{"formula": "GeSnO2", "sg": "Cmc21", "xc": "rVV10", "density [g/cc]": 5.431, "average nearest-neighbor distance [Å]": 1.998, "lattice parameter a [Å]": 4.789, "b-axis length [Å]": 4.988, "c-axis length [Å]": 11.43, "average of the 4 shortest interatomic distances from the Ge site [Å]": 2.231}
{"formula": "HfNbO4", "sg": "No. 115", "xc": "DFT (PBEsol)", "density [g/cc]": 8.810, "average nearest-neighbor distance [Å]": 2.048, "lattice parameter a [Å]": 3.542, "c-axis length [Å]": 5.038, "average of the 4 shortest interatomic distances from the Nb site [Å]": 2.038}
{"formula": "GeBr4", "sg": "P-43m", "xc": "r2SCAN+D3(BJ)", "density [g/cc]": 3.647, "average nearest-neighbor distance [Å]": 2.281, "lattice parameter a [Å]": 5.631, "average of the 4 shortest interatomic distances from the Ge site [Å]": 2.281}
{"formula": "CrVCN", "sg": "No. 8", "xc": "DFT (PBEsol)", "remark": "not the ground state", "density [g/cc]": 6.317, "average nearest-neighbor distance [Å]": 2.004, "lattice parameter a [Å]": 4.970, "b-axis length [Å]": 2.925, "c-axis length [Å]": 4.958, "angle β between the conventional lattice vectors a and c [deg]": 109.8}
{"formula": "Re2S3Se", "sg": "No. 8", "xc": "PBE+D3(BJ)", "density [g/cc]": 8.500, "average nearest-neighbor distance [Å]": 2.406, "lattice parameter a [Å]": 12.39, "b-axis length [Å]": 3.045, "c-axis length [Å]": 5.750, "angle β between the conventional lattice vectors a and c [deg]": 99.64}
{"formula": "Cu2SnMoTe6", "sg": "No. 146", "xc": "DFT (PBE)", "density [g/cc]": 6.497, "average nearest-neighbor distance [Å]": 2.623, "lattice parameter a [Å]": 7.142, "c-axis length [Å]": 19.22, "mean first-shell distance at the Te site [Å]": 2.609}
{"formula": "ZrHfO4", "sg": "No. 26", "xc": "DFT (PBEsol)", "density [g/cc]": 4.443, "average nearest-neighbor distance [Å]": 1.987, "lattice parameter a [Å]": 3.994, "b-axis length [Å]": 9.657, "c-axis length [Å]": 6.466, "average of the 5 shortest interatomic distances from the Hf site [Å]": 2.025}
{"formula": "HfVO4", "sg": "No. 109", "xc": "DFT (PBEsol)", "density [g/cc]": 7.386, "average nearest-neighbor distance [Å]": 1.933, "lattice parameter a [Å]": 6.598, "c-axis length [Å]": 6.061, "average of the 6 shortest interatomic distances from the Hf site [Å]": 2.058}